Relaxed structures from a DFT study of the reaction S-S + CH3OH → S-OCH3 + H-S of one molecule with one S-S bond in amorphous GeS2

They can include metastable forms, forms that only their symmetry keeps from distorting, and reference structures, such as a clean host or a free molecule. Many lattices were held, and may come from another functional. Learned potentials proposed many of the starting structures, and made any amorphous part.

A cell of the film after the reaction (1 C, 34 Ge, 4 H, 1 O and 68 S atoms), relaxed in r2SCAN+rVV10:
108
Lattice="13.7177 0.3392 -0.3942 0.3244 13.7285 0.0822 -0.3886 0.0841 14.7193" pbc="T T T"
S 13.182 2.588 0.176
Ge 4.368 10.356 0.185
S 12.756 10.242 0.256
S 10.102 8.183 0.394
S 2.228 10.888 0.427
Ge 5.003 7.595 0.554
S 2.967 6.64 0.712
S 6.935 6.535 0.864
S 10.513 4.522 1.008
Ge 8.659 13.363 1.046
Ge 8.772 3.172 1.326
S 4.564 3.497 1.385
S 2.527 0.601 1.526
S 10.022 1.121 1.491
S 13.215 6.855 1.5
S 9.264 11.317 1.485
S 6.588 0.872 1.648
Ge 11.967 8.724 1.601
S 5.167 9.295 1.988
S 13.247 13.069 2.223
Ge 3.463 5.187 2.295
Ge 0.408 1.129 2.407
S 11.428 3.9 2.727
S 7.861 3.768 3.255
Ge 11.595 13.819 3.395
S 1.715 4.429 3.46
S 9.535 6.792 3.498
S 5.035 6.024 3.64
S 11.919 9.398 3.73
Ge 0.596 6.335 3.828
Ge 6.397 0.649 3.857
S 6.144 12.269 3.926
H 3.455 12.751 3.892
Ge 9.766 4.66 4.054
S 4.687 2.016 4.29
H 1.941 11.871 4.282
S 10.396 12.162 4.261
S 1.967 8.049 4.38
C 2.622 12.669 4.59
H 2.082 13.619 4.644
Ge 11.214 7.542 4.748
S 11.865 1.615 4.815
H 5.888 8.747 4.858
S 12.963 6.195 5.15
Ge 3.814 7.071 5.173
S 8.039 1.19 5.261
O 3.099 12.437 5.938
S 5.248 8.569 6.032
Ge 9.211 12.966 5.981
S 7.093 5.801 6.062
S 3.853 10.947 6.108
Ge 5.879 11.945 6.111
S 10.209 4.303 6.209
S 13.681 12.172 6.163
Ge 4.432 1.725 6.481
S 2.217 1.962 6.6
S 10.202 7.993 6.682
Ge 12.494 13.979 6.655
S 7.947 11.262 6.771
S 3.412 5.693 6.877
Ge 9.077 6.069 7.064
Ge 5.494 5.163 7.528
S 5.697 13.676 7.505
S 10.569 13.453 7.666
S 5.673 2.983 7.851
S 13.132 1.536 8.112
Ge 1.655 0.978 8.518
Ge 0.861 11.496 8.575
S 1.461 9.362 8.747
S 13.36 5.046 9.07
S 2.672 12.666 9.055
S 10.368 3.09 9.232
S 9.254 6.287 9.263
S 5.636 6.181 9.508
S 11.967 8.443 9.758
S 13.066 11.935 9.846
S 2.55 2.341 10.02
Ge 7.53 5.379 10.371
Ge -0.026 9.479 10.417
Ge 12.054 3.885 10.454
Ge 13.008 6.656 10.575
S 9.39 13.772 10.626
S 7.182 3.193 10.72
Ge 9.205 2.243 10.906
S 13.037 2.058 11.257
S 1.299 6.992 11.737
S 11.681 5.503 11.956
Ge 2.357 1.692 12.166
S 7.974 6.454 12.296
S 0.87 8.905 12.379
S 9.604 10.725 12.426
Ge 9.816 12.94 12.65
S 1.767 13.44 12.68
S 4.638 5.33 12.77
S 9.973 2.826 12.899
S 4.433 1.729 13.037
Ge 11.9 1.726 13.166
S 1.615 3.533 13.231
Ge 11.297 9.087 13.301
S 4.404 8.837 13.394
S 11.842 13.253 13.471
S 7.948 13.709 13.601
Ge 6.62 5.412 13.728
Ge 3.712 3.641 13.92
S 7.092 3.282 14.232
Ge 8.158 10.075 14.395
S 4.825 12.398 14.42
Ge 2.657 13.011 14.696

A cell of the film with the gas or its products, at a minimum along the reaction's path (1 C, 34 Ge, 4 H, 1 O and 68 S atoms), relaxed in r2SCAN+rVV10:
108
Lattice="14.9965 0.2922 0.1177 0.3114 13.8391 -0.1146 0.1406 -0.1104 13.7035" pbc="T T T"
S 11.87 0.251 0.208
S 3.329 3.655 0.339
Ge 11.666 5.183 0.381
Ge 1.763 1.623 0.485
S 12.547 10.332 0.489
S 6.333 5.307 0.61
S 1.549 9.977 0.62
S 8.474 1.806 0.894
S 3.269 13.839 1.069
S 9.622 5.372 1.169
S 5.596 8.895 1.336
Ge 12.332 12.317 1.407
Ge 14.959 4.774 1.455
Ge 10.299 0.798 1.696
S 0.085 2.289 1.753
Ge 4.785 4.42 1.945
Ge 6.282 6.959 2.149
Ge 9.223 3.454 2.209
S 12.985 5.422 2.187
S 6.423 12.185 2.535
S 14.3 12.547 2.466
S 1.496 5.528 2.584
S 8.828 9.158 2.618
S 10.453 12.626 2.567
S 14.258 8.693 2.828
Ge 6.765 10.043 2.867
S 4.827 2.443 2.95
S 10.986 2.419 3.071
S 4.672 6.059 3.434
S 8.131 7.395 3.413
S 7.902 4.265 3.8
Ge 14.265 10.738 3.774
Ge 0.371 6.912 3.939
S 7.601 0.775 4.439
Ge 6.486 2.664 4.427
Ge 6.462 12.86 4.712
S 12.292 10.857 4.77
S 0.972 11.03 4.914
S 6.458 9.437 5.04
S 12.162 7.029 5.192
S 2.048 7.603 5.232
O 8.418 11.936 5.175
H 8.288 10.98 5.349
S 13.963 6.166 5.512
S 5.42 11.077 5.66
S 4.337 0.185 5.768
H 10.37 12.153 5.848
H 9.312 13.566 6.039
Ge 12.367 9.081 6.11
C 9.371 12.485 6.125
S 1.224 1.306 6.199
Ge 1.03 9.28 6.274
S 5.879 3.524 6.404
S 9.423 2.991 6.54
S 12.773 2.475 6.583
S 10.373 9.595 6.978
S 2.685 4.508 7.139
H 9.115 12.174 7.138
S 14.114 9.152 7.514
Ge 7.504 2.655 7.643
S 9.274 6.22 7.624
Ge 14.473 1.551 7.715
S 2.501 10.139 7.674
Ge 4.978 0.128 7.896
Ge 11.018 2.314 7.919
Ge 2.129 2.472 7.879
S 14.337 13.247 8.046
S 7.156 0.538 8.181
S 10.416 0.32 8.646
Ge 9.827 8.164 8.559
S 4.545 7.187 8.802
S 5.305 12.018 8.911
Ge 2.964 5.625 9.044
S 3.733 1.511 9.102
S 0.33 2.535 9.204
Ge 2.839 8.573 9.219
S 1.246 7.007 9.418
S 7.9 8.868 9.383
Ge 9.247 4.995 9.474
Ge 12.627 13.471 9.511
S 7.484 3.665 9.629
S 11.237 3.876 9.591
S 11.593 7.907 9.874
S 12.332 11.426 10.212
Ge 14.735 11.149 10.286
S 8.661 12.329 10.617
S 3.248 4.149 10.696
S 12.961 1.316 10.87
Ge 6.405 12.5 10.851
S 3.042 9.95 10.953
Ge 8.241 10.204 11.146
S 8.981 5.881 11.499
Ge 10.935 2.275 11.594
Ge 10.504 7.494 11.758
S 14.852 8.864 11.94
S 6.197 10.52 11.937
S 5.388 0.395 12.062
S 1.799 1.286 12.064
S 15.007 12.473 12.276
Ge 3.539 13.206 12.385
Ge 2.026 8.696 12.474
Ge 2.53 5.072 12.604
S 9.566 9.296 12.679
S 0.344 4.89 12.849
S 3.487 7.044 12.888
S 12.52 3.367 12.961
S 12.14 7.085 13.177
Ge 14.743 10.632 13.398

A cell of the film with the gas or its products, at a minimum along the reaction's path (1 C, 34 Ge, 4 H, 1 O and 68 S atoms), relaxed in r2SCAN+rVV10:
108
Lattice="14.9965 0.2922 0.1177 0.3114 13.8391 -0.1146 0.1406 -0.1104 13.7035" pbc="T T T"
S 12.109 14.06 0.03
S 12.429 10.248 0.324
S 3.265 3.58 0.365
Ge 11.558 5.158 0.412
Ge 1.691 1.555 0.495
S 1.44 9.944 0.567
S 8.379 1.866 0.83
S 6.135 5.484 0.761
S 3.181 13.767 1.094
Ge 12.118 12.212 1.248
S 9.55 5.422 1.275
Ge 14.867 4.689 1.435
Ge 10.17 0.758 1.581
S 14.989 2.499 1.858
S 4.98 8.869 1.944
Ge 4.714 4.304 2.001
Ge 9.164 3.448 2.209
S 12.909 5.355 2.193
S 10.14 12.507 2.23
Ge 5.952 6.946 2.481
S 14.003 12.439 2.453
S 1.395 5.434 2.576
S 14.146 8.563 2.725
S 6.087 12.228 2.684
S 4.975 2.255 2.823
S 8.339 9.242 2.914
S 10.891 2.314 3.025
Ge 6.298 10.104 3.26
S 4.497 5.731 3.687
S 7.809 7.409 3.673
Ge 14.015 10.589 3.699
S 7.877 4.243 3.833
Ge 0.233 6.82 3.897
Ge 6.533 2.576 4.395
H 11.56 13.385 4.407
S 7.754 0.746 4.55
S 11.981 10.516 4.577
Ge 6.542 12.991 4.749
S 0.652 10.963 4.898
S 12.027 6.812 5.227
S 1.893 7.566 5.185
C 11.132 13.553 5.403
S 13.883 6.066 5.523
S 5.867 9.989 5.463
H 10.216 11.833 5.527
H 10.505 0.755 5.577
O 9.967 12.765 5.622
S 4.609 13.615 5.702
S 7.399 11.287 5.914
Ge 12.154 8.896 6.094
S 1.173 1.203 6.242
Ge 0.828 9.206 6.236
H 11.904 13.358 6.155
S 5.793 3.313 6.376
S 9.364 3.022 6.635
S 12.73 2.511 6.715
S 10.211 9.546 6.989
S 2.65 4.411 7.142
S 13.916 9.071 7.478
S 2.32 10.077 7.615
Ge 7.437 2.517 7.658
S 9.089 6.186 7.679
Ge 14.431 1.509 7.781
Ge 5.302 13.794 7.827
Ge 2.129 2.369 7.894
Ge 10.944 2.31 8.024
S 7.181 0.36 8.116
S 14.223 13.212 8.082
Ge 9.633 8.143 8.597
S 10.297 0.328 8.743
S 4.432 7.15 8.732
Ge 2.891 5.56 9.032
S 5.219 11.878 8.975
S 3.78 1.438 9.082
Ge 2.709 8.512 9.157
S 0.361 2.445 9.26
S 1.147 6.916 9.389
Ge 9.082 4.932 9.514
S 7.724 8.809 9.483
S 7.358 3.537 9.645
Ge 12.522 13.465 9.563
S 11.114 3.895 9.669
S 11.401 7.914 9.911
Ge 14.624 11.126 10.218
S 12.228 11.411 10.233
S 3.218 4.108 10.704
S 8.569 12.215 10.713
S 12.888 1.335 10.873
S 2.956 9.878 10.895
Ge 6.317 12.387 10.92
Ge 8.112 10.104 11.266
S 8.809 5.804 11.546
Ge 10.831 2.233 11.613
Ge 10.349 7.406 11.791
S 14.776 8.793 11.886
S 5.301 0.32 12.063
S 1.746 1.217 12.073
S 6.085 10.456 12.085
S 14.944 12.429 12.211
Ge 1.938 8.64 12.434
Ge 3.459 13.129 12.409
Ge 2.464 5.008 12.617
S 0.274 4.782 12.825
S 9.394 9.147 12.807
S 3.391 6.995 12.913
S 12.373 3.291 13.053
S 12.085 6.978 13.083
Ge 14.649 10.579 13.313

A cell of the film with the gas or its products, at a minimum along the reaction's path (1 C, 34 Ge, 4 H, 1 O and 68 S atoms), relaxed in r2SCAN+rVV10:
108
Lattice="14.9965 0.2922 0.1177 0.3114 13.8391 -0.1146 0.1406 -0.1104 13.7035" pbc="T T T"
S 12.049 0.4 0.231
S 3.342 3.621 0.301
Ge 1.76 1.604 0.432
Ge 11.642 5.278 0.421
S 12.562 10.411 0.395
S 1.572 9.971 0.579
S 6.317 5.377 0.671
S 8.606 1.974 0.837
S 3.251 13.809 1.014
S 9.654 5.556 1.33
Ge 12.377 12.391 1.335
Ge 14.953 4.749 1.408
S 5.458 8.911 1.393
Ge 10.414 0.931 1.657
S 0.078 2.262 1.697
Ge 4.766 4.398 1.933
S 13.014 5.442 2.184
Ge 6.141 6.993 2.244
Ge 9.274 3.572 2.25
S 10.461 12.723 2.415
S 14.303 12.528 2.476
S 1.463 5.489 2.57
S 6.053 12.221 2.623
S 14.237 8.66 2.757
S 4.905 2.389 2.88
S 11.019 2.507 3.125
Ge 6.265 10.09 3.137
S 8.381 9.339 3.161
S 4.545 5.979 3.463
S 7.848 7.433 3.681
Ge 14.199 10.687 3.738
S 7.906 4.315 3.84
Ge 0.294 6.867 3.902
S 7.722 0.799 4.37
Ge 6.544 2.654 4.372
S 12.202 10.789 4.678
Ge 6.582 12.975 4.677
S 0.887 10.98 4.912
S 5.131 9.648 5.007
O 9.288 11.997 5.143
S 12.073 7.005 5.153
S 1.953 7.542 5.227
H 10.872 13.268 5.32
H 6.007 8.693 5.386
S 13.873 6.148 5.486
S 4.675 13.574 5.675
S 7.845 11.527 5.812
C 10.081 12.883 5.969
Ge 12.272 9.061 6.078
S 1.199 1.227 6.158
Ge 0.944 9.226 6.259
H 9.467 13.7 6.339
S 5.826 3.367 6.371
S 12.736 2.453 6.613
S 9.414 3.004 6.585
H 10.507 12.322 6.803
S 10.295 9.615 6.971
S 2.691 4.442 7.087
S 14.018 9.128 7.492
S 2.428 10.093 7.646
Ge 14.462 1.519 7.701
Ge 7.488 2.627 7.661
S 9.229 6.255 7.663
Ge 2.146 2.397 7.814
Ge 5.356 13.833 7.793
Ge 11.004 2.362 7.994
S 14.25 13.238 8.058
S 7.202 0.496 8.18
Ge 9.776 8.21 8.585
S 4.512 7.146 8.719
S 10.371 0.445 8.876
S 5.364 11.899 8.9
S 3.749 1.414 9.028
Ge 2.948 5.571 8.991
S 0.371 2.489 9.168
Ge 2.805 8.522 9.175
S 1.224 6.943 9.388
Ge 9.215 5.022 9.507
S 7.856 8.843 9.476
S 7.462 3.665 9.637
S 11.241 3.969 9.611
Ge 12.63 13.545 9.611
S 11.538 7.984 9.909
Ge 14.712 11.162 10.235
S 12.318 11.495 10.287
S 3.265 4.108 10.648
S 8.677 12.277 10.678
S 13.009 1.415 10.907
S 3.061 9.894 10.903
Ge 6.422 12.445 10.856
Ge 8.222 10.169 11.242
Ge 10.936 2.333 11.59
S 8.973 5.865 11.555
Ge 10.476 7.505 11.792
S 14.863 8.856 11.912
S 5.37 0.379 11.97
S 1.81 1.275 12.008
S 6.182 10.524 12.024
S 15.092 12.481 12.211
Ge 3.527 13.182 12.325
Ge 2.034 8.668 12.442
Ge 2.533 5.031 12.557
S 0.344 4.843 12.796
S 9.508 9.243 12.795
S 3.481 7.003 12.86
S 12.446 3.42 13.04
S 12.184 7.112 13.128
Ge 14.781 10.649 13.342

A cell of the film after the reaction (1 C, 34 Ge, 4 H, 1 O and 68 S atoms), relaxed in r2SCAN+rVV10:
108
Lattice="14.9965 0.2922 0.1177 0.3114 13.8391 -0.1146 0.1406 -0.1104 13.7035" pbc="T T T"
S 12.016 0.377 0.2
S 3.329 3.619 0.307
Ge 1.752 1.601 0.438
Ge 11.635 5.27 0.431
S 12.561 10.395 0.383
S 1.569 9.972 0.574
S 6.303 5.372 0.679
S 8.57 1.952 0.816
S 3.243 13.81 1.032
S 9.636 5.534 1.317
Ge 12.361 12.376 1.315
Ge 14.936 4.739 1.422
S 5.441 8.895 1.416
Ge 10.38 0.904 1.625
S 15.06 2.543 1.817
Ge 4.757 4.384 1.94
Ge 9.25 3.546 2.229
S 12.996 5.424 2.204
Ge 6.131 6.978 2.264
S 10.437 12.696 2.388
S 14.288 12.53 2.454
S 1.45 5.475 2.583
S 6.04 12.206 2.637
S 14.236 8.662 2.754
S 4.897 2.373 2.879
S 10.991 2.471 3.099
S 8.368 9.328 3.176
Ge 6.251 10.077 3.155
S 4.537 5.957 3.479
S 7.839 7.42 3.696
Ge 14.203 10.694 3.726
S 7.897 4.298 3.827
Ge 0.292 6.872 3.905
S 7.717 0.789 4.366
Ge 6.535 2.641 4.37
S 12.208 10.808 4.67
Ge 6.582 12.965 4.686
S 0.901 10.989 4.887
S 5.126 9.648 5.033
O 9.293 11.997 5.139
S 12.074 7.03 5.162
S 1.958 7.549 5.22
H 10.872 13.274 5.306
H 5.982 8.668 5.396
S 13.871 6.17 5.5
S 4.68 13.567 5.691
S 7.855 11.522 5.817
C 10.085 12.891 5.959
Ge 12.283 9.089 6.077
S 1.216 1.236 6.156
Ge 0.958 9.242 6.245
H 9.469 13.707 6.327
S 5.829 3.36 6.37
S 12.752 2.474 6.602
S 9.421 3.013 6.574
H 10.515 12.336 6.794
S 10.315 9.641 6.989
S 2.707 4.448 7.092
S 14.033 9.158 7.484
S 2.441 10.103 7.638
Ge 14.474 1.533 7.694
Ge 7.499 2.629 7.655
S 9.254 6.272 7.657
Ge 2.16 2.403 7.816
Ge 5.369 13.836 7.805
Ge 11.018 2.376 7.979
S 14.256 13.251 8.045
S 7.216 0.5 8.186
Ge 9.801 8.222 8.591
S 4.516 7.15 8.728
S 10.381 0.458 8.859
S 5.372 11.905 8.917
S 3.76 1.419 9.035
Ge 2.948 5.578 8.997
S 0.383 2.494 9.167
Ge 2.809 8.529 9.168
S 1.224 6.954 9.374
Ge 9.225 5.033 9.498
S 7.875 8.845 9.481
S 7.468 3.682 9.624
S 11.25 3.977 9.602
Ge 12.635 13.557 9.597
S 11.558 7.988 9.922
Ge 14.722 11.188 10.231
S 12.326 11.507 10.276
S 3.246 4.112 10.655
S 8.681 12.279 10.692
S 13.018 1.424 10.898
S 3.065 9.897 10.901
Ge 6.427 12.445 10.876
Ge 8.229 10.169 11.251
S 8.984 5.867 11.55
Ge 10.943 2.339 11.578
Ge 10.486 7.505 11.799
S 14.865 8.861 11.898
S 5.374 0.375 11.996
S 1.815 1.265 12.015
S 6.188 10.516 12.033
S 15.087 12.489 12.219
Ge 3.532 13.176 12.348
Ge 2.033 8.67 12.436
Ge 2.517 5.033 12.568
S 0.33 4.84 12.809
S 9.516 9.241 12.802
S 3.473 7.002 12.867
S 12.446 3.417 13.042
S 12.184 7.106 13.147
Ge 14.779 10.648 13.335

A cell of the film with the gas or its products, at a minimum along the reaction's path (1 C, 34 Ge, 4 H, 1 O and 68 S atoms), relaxed in r2SCAN+rVV10:
108
Lattice="13.929 0.1517 0.3745 0.147 13.489 0.2666 0.3714 0.2651 14.7419" pbc="T T T"
S 8.245 0.746 0.355
Ge 8.682 6.589 0.526
Ge 6.282 1.573 0.724
S 12.033 2.38 1.028
S 3.073 3.083 1.005
S 1.281 11.091 0.965
S 9.96 8.085 1.591
S 4.624 6.085 1.74
Ge 2.571 6.952 1.806
S 13.071 8.649 2.17
S 8.174 5.326 2.302
S 1.106 0.952 2.6
Ge 0.836 9.68 2.624
S 1.176 5.442 2.678
Ge 12.832 1.247 2.777
S 11.824 12.833 2.812
S 5.905 2.114 2.873
S 11.731 5.279 2.902
Ge 9.872 6.49 3.161
S 2.727 8.653 3.231
Ge 13.27 6.792 3.376
S 7.178 9.126 3.407
H 8.997 2.802 3.722
Ge 6.029 0.301 4.125
S 4.863 11.998 4.179
S 10.633 10.062 4.301
S 8.147 12.73 4.281
S 5.936 7.846 4.425
S 3.074 3.304 4.489
S 0.381 10.823 4.503
Ge 1.4 1.86 4.623
Ge 6.825 10.971 4.606
Ge 12.199 11.6 4.626
S 12.076 1.922 4.781
C 9.013 3.114 4.777
H 7.11 3.614 4.781
H 9.937 3.664 4.964
O 7.944 4.001 5.089
S 9.53 6.974 5.312
H 9.007 2.22 5.42
S 13.502 3.212 5.474
S 13.228 7.431 5.513
Ge 11.229 8.383 5.62
S 5.79 1.315 6.12
S 2.154 13.563 6.077
S 5.279 5.066 6.168
Ge 3.276 4.154 6.534
S 11.654 12.646 6.546
Ge 6.143 8.381 6.62
S 7.163 10.341 6.731
Ge 3.773 0.814 6.947
S 1.785 5.778 6.899
S 4.009 8.858 7.166
S 11.222 8.851 7.8
S 9.525 4.236 7.897
S 7.362 7.14 8.047
S 3.114 2.605 8.132
Ge 11.543 11.023 8.058
Ge 5.985 5.409 8.25
Ge 3.003 7.173 8.179
S 4.474 12.444 8.289
S 8.328 0.723 9.002
S 13.633 11.084 9.111
S 11.909 1.029 9.332
Ge 8.447 2.911 9.337
S 12.636 4.743 9.381
S 1.403 8.203 9.375
S 6.332 3.575 9.463
S 4.286 5.999 9.551
S 10.034 11.271 9.63
Ge 10.477 4.893 9.803
Ge 13.665 13.119 9.759
S 1.38 0.24 10.025
Ge 3.103 12.072 10
S 9.779 6.905 10.432
Ge 10.205 13.362 10.425
S 1.647 4.804 10.459
Ge 2.51 9.72 10.59
S 4.519 8.927 10.996
S 9.635 3.323 11.168
Ge 13.446 4.883 11.459
S 7.432 10.385 11.673
S 4.387 12.583 11.776
S 3.743 2.486 12.11
S 13.021 6.898 12.323
Ge 5.288 10.59 12.254
S 12.804 2.916 12.352
Ge 2.662 4.417 12.383
Ge 10.799 7.075 12.413
S 1.319 10.268 12.42
S 10.437 13.341 12.566
S 4.266 5.849 12.934
S 10.606 9.213 12.991
Ge 8.466 9.674 13.55
Ge 8.153 13.161 13.459
S 10.153 5.522 13.873
S 1.377 0.838 14.048
S 1.075 4.631 13.955
Ge 3.434 1.761 14.184
Ge 14.009 2.81 14.231
S 7.365 7.835 14.215
Ge 2.577 9.917 14.254
S 6.761 3.832 14.423
S 4.793 10.266 14.4
S 2.081 7.788 14.577
S 5.055 0.363 14.759
Ge 4.828 4.822 14.846
S 8.55 11.324 14.954

A cell of the film with the gas or its products, at a minimum along the reaction's path (1 C, 34 Ge, 4 H, 1 O and 68 S atoms), relaxed in r2SCAN+rVV10:
108
Lattice="13.929 0.1517 0.3745 0.147 13.489 0.2666 0.3714 0.2651 14.7419" pbc="T T T"
S 8.196 0.757 0.345
Ge 8.698 6.603 0.54
Ge 6.225 1.57 0.712
S 3.033 3.113 1.014
S 1.267 11.127 0.955
S 11.96 2.459 1.059
S 9.98 8.11 1.585
S 4.633 6.103 1.744
Ge 2.594 6.999 1.832
S 13.097 8.679 2.212
S 8.245 5.324 2.334
Ge 0.854 9.738 2.64
S 1.016 1.056 2.657
S 1.225 5.493 2.748
S 5.843 2.126 2.843
H 9.019 2.632 2.765
Ge 12.734 1.392 2.874
S 11.787 5.324 2.939
S 11.797 12.943 2.863
Ge 9.934 6.534 3.167
S 2.756 8.72 3.235
Ge 13.318 6.838 3.434
S 7.15 9.132 3.392
O 9.252 2.121 3.557
Ge 6.033 0.321 4.093
S 4.847 12.021 4.176
S 8.139 12.734 4.203
S 10.657 10.118 4.309
S 5.973 7.816 4.449
S 3.118 3.311 4.502
S 0.39 10.889 4.509
H 7.822 3.206 4.646
Ge 6.812 10.993 4.575
Ge 12.205 11.679 4.638
Ge 1.396 1.921 4.678
C 8.866 2.873 4.707
S 12.019 2.153 4.872
H 9.518 3.745 4.863
S 9.553 7.046 5.305
H 8.978 2.208 5.569
S 13.544 3.319 5.575
S 13.251 7.483 5.567
Ge 11.259 8.451 5.637
S 5.812 1.3 6.11
S 2.153 13.6 6.097
S 5.432 5.013 6.215
Ge 3.385 4.158 6.537
Ge 6.168 8.422 6.626
S 11.66 12.718 6.561
S 7.183 10.38 6.701
S 1.893 5.802 6.834
Ge 3.799 0.817 6.946
S 4.039 8.912 7.175
S 11.211 8.915 7.813
S 9.5 4.209 7.899
S 3.184 2.622 8.142
S 7.371 7.215 8.096
Ge 11.539 11.089 8.067
Ge 3.022 7.219 8.16
Ge 6.012 5.469 8.314
S 4.471 12.442 8.294
S 8.285 0.755 9.054
S 13.617 11.125 9.134
S 1.396 8.236 9.334
S 11.897 1.069 9.359
Ge 8.425 2.937 9.397
S 12.632 4.773 9.367
S 6.356 3.7 9.624
S 4.271 6.043 9.559
S 10.015 11.32 9.627
Ge 10.474 4.91 9.788
Ge 13.659 13.162 9.777
S 1.382 0.278 10.027
Ge 3.092 12.094 10.001
S 9.754 6.912 10.425
Ge 10.19 13.4 10.442
S 1.626 4.848 10.467
Ge 2.486 9.742 10.584
S 4.492 8.947 10.999
S 9.687 3.336 11.178
Ge 13.425 4.913 11.457
S 7.408 10.369 11.68
S 4.367 12.601 11.784
S 3.665 2.504 12.123
S 12.995 6.933 12.307
Ge 5.265 10.607 12.258
S 12.785 2.954 12.37
Ge 2.616 4.45 12.404
Ge 10.776 7.088 12.407
S 1.299 10.27 12.424
S 10.418 13.369 12.584
S 4.237 5.865 12.942
S 10.575 9.222 12.988
Ge 8.13 13.165 13.453
Ge 8.438 9.678 13.564
S 10.14 5.533 13.876
S 1.032 4.685 13.978
S 1.307 0.884 14.109
Ge 3.374 1.784 14.201
Ge 13.955 2.865 14.277
S 7.353 7.838 14.267
Ge 2.566 9.939 14.258
S 6.725 3.837 14.42
S 4.783 10.281 14.404
S 2.082 7.811 14.606
S 4.997 0.372 14.733
Ge 4.8 4.838 14.854
S 8.523 11.334 14.959

A cell of the film with the gas or its products, at a minimum along the reaction's path (1 C, 34 Ge, 4 H, 1 O and 68 S atoms), relaxed in r2SCAN+rVV10:
108
Lattice="13.929 0.1517 0.3745 0.147 13.489 0.2666 0.3714 0.2651 14.7419" pbc="T T T"
S 8.32 0.242 0.463
S 4.821 13.27 0.675
Ge 6.404 1.175 0.89
S 11.751 2.134 0.852
S 1.979 11.077 1.043
S 3.238 2.865 1.263
S 10.299 7.744 1.468
S 5.178 5.844 1.556
Ge 3.248 6.943 1.665
S 9.015 4.682 1.998
S 13.811 8.509 1.97
S 12.557 5.094 2.541
S 12.031 12.336 2.505
S 1.923 5.424 2.586
Ge 1.461 9.578 2.58
Ge 12.294 0.992 2.676
Ge 10.565 6.038 2.88
S 6.458 1.86 3.042
S 0.435 1.089 3.067
S 3.389 8.595 3.149
Ge 13.955 6.675 3.209
H 7.479 6.139 3.418
S 11.245 9.519 3.944
H 6.248 4.978 3.967
C 6.821 5.864 4.24
S 10.824 1.482 4.323
S 5.374 11.721 4.331
Ge 5.495 0.41 4.42
S 0.792 10.696 4.402
Ge 12.56 11.249 4.382
O 5.859 6.921 4.456
S 6.643 8.382 4.712
S 3.503 1.392 4.784
S 8.618 10.828 4.918
H 7.407 5.686 5.146
S 10.205 6.445 5.056
S 1.124 3.751 5.263
S 13.836 7.218 5.365
Ge 11.774 7.994 5.44
Ge 13.921 2.027 5.468
S 11.846 2.784 5.534
H 9.25 10.424 6.035
Ge 6.881 11.594 6.016
S 4.641 4.57 6.195
S 11.745 12.265 6.22
S 6.764 0.297 6.251
S 0.81 13.536 6.641
Ge 2.854 0.674 6.775
Ge 2.612 4.011 6.926
S 3.907 8.306 6.876
Ge 6.151 8.36 6.89
S 11.466 8.574 7.566
S 3.803 12.2 7.626
S 1.497 5.766 7.658
S 7.301 6.585 7.725
S 9.501 3.888 7.853
S 6.685 10.318 7.862
Ge 11.889 10.752 7.866
Ge 5.758 5.006 8.107
S 2.687 2.27 8.321
Ge 3.084 7.062 8.51
S 13.891 10.898 8.9
S 8.433 0.359 9.083
S 11.982 0.77 9.118
S 6.229 3.045 9.116
Ge 13.963 13.074 9.21
Ge 8.407 2.569 9.292
S 12.671 4.229 9.327
S 10.283 10.998 9.36
Ge 10.506 4.542 9.735
S 4.487 5.844 9.712
S 1.621 8.14 9.798
Ge 3.295 11.96 9.804
S 9.988 6.644 10.22
Ge 10.446 13.033 10.347
S 1.583 13.359 10.364
S 1.848 4.439 10.582
Ge 2.841 9.727 10.703
S 4.812 8.81 11.003
S 9.499 3.124 11.148
S 5.082 12.536 11.06
Ge 13.592 4.466 11.355
S 7.888 10.096 11.442
Ge 5.77 10.57 11.948
S 13.285 6.559 12.048
Ge 11.085 6.815 12.154
S 12.998 2.53 12.321
S 3.609 1.96 12.405
S 1.845 10.525 12.542
S 10.621 12.975 12.5
Ge 2.662 3.969 12.58
S 10.955 8.929 12.786
S 4.341 5.344 13
Ge 8.815 9.339 13.364
Ge 8.349 12.791 13.441
S 10.55 5.223 13.614
S 1.084 4.355 14.127
S 7.761 7.464 14.054
S 5.395 10.465 14.137
Ge 3.208 9.997 14.219
Ge 13.967 2.563 14.347
S 6.904 3.342 14.441
S 2.901 7.821 14.39
S 1.295 0.653 14.605
Ge 3.422 1.454 14.556
S 8.844 10.928 14.836
Ge 5.04 4.435 14.919
Ge 9.487 6.484 15.08
